Calculated properties

## Zr₂WN₃ (zirconium tungsten nitride) in Immm
r²SCAN results
DOS near E_F (about ±0.2 eV): 0.368 states/eV per atom